Pca2_1 HfO2 (001) slab in vacuum (6 cation layers), polar axis: c, cell area: 26 Å², HF uptake: 2 per face per cell, face labels: as-cut polarization
functional: r2SCAN+rVV10
remark: not checked against measurements; the film left that phase as it relaxed, and what it became depends on the search
average bond length of 2-fold coordinated F at the negative polar surface: 2.14 Å
avg. F Bader charge (bound to 2 cations, negative polar face): -0.78 e
average bond length of 3-fold coordinated O at the negative polar surface: 2.06 Å
avg. O Bader charge (bound to 3 cations, negative polar face): -1.28 e
mean distance from OH to its 2 neighboring cations at the surface with negative polarization charge: 2.14 Å
average net Bader charge of 2-fold cation-coordinated OH at the negative polar surface: -0.65 e

m-Hf0.5Zr0.5O2 (-111) slab in vacuum (P21/c, 5 cation layers), interleaved Hf and Zr planes, each face modified by 1 replacement(s) of one O with 2 F per 44 Å² cell
functional: r2SCAN+rVV10
remark: not checked against measurements
mean bond distance from F to its 2 nearest-neighbor cations at the surface where the vacuum level is lower: 2.22 Å
average Bader charge of F bonded to 2 cations at the surface with the lower vacuum level: -0.77 e
mean bond distance from O to its 3 nearest-neighbor cations at the surface where the vacuum level is lower: 2.13 Å
average Bader charge of O bonded to 3 cations at the surface with the lower vacuum level: -1.30 e
mean bond distance from O to its 4 nearest-neighbor cations at the surface where the vacuum level is lower: 2.18 Å
average Bader charge of O bonded to 4 cations at the surface with the lower vacuum level: -1.34 e

Pca2_1 ZrO2 (111) slab in vacuum (3 cation layers), spontaneous polarization along c, positive termination gains 1 F⁻ and negative termination has 1 O swapped for F, both per 46 Å²
functional: r2SCAN+rVV10
remark: not checked against measurements
average bond length of 2-fold coordinated F at the negative polar surface: 2.19 Å
avg. F Bader charge (bound to 2 cations, negative polar face): -0.79 e
average bond length of 2-fold coordinated O at the negative polar surface: 2.00 Å
avg. O Bader charge (bound to 2 cations, negative polar face): -1.27 e
average bond length of 3-fold coordinated O at the negative polar surface: 2.16 Å
avg. O Bader charge (bound to 3 cations, negative polar face): -1.33 e

free-standing rock-salt (Fm-3m) MgO(100) slab with 8 cation layers, 2×2 cell, with 2 × (O replaced by 2 F) on each face per 35 Å² cell
functional: r2SCAN+rVV10
remark: not checked against measurements
average bond length d_avg of surface F coordinated to 2 metal atoms: 1.84 Å
average Bader charge of 2-fold coordinated surface F: -0.85 e
average bond length d_avg of surface F coordinated to 4 metal atoms: 2.08 Å
average Bader charge of 4-fold coordinated surface F: -0.91 e
average bond length d_avg of surface O coordinated to 4 metal atoms: 1.97 Å
average Bader charge of 4-fold coordinated surface O: -1.62 e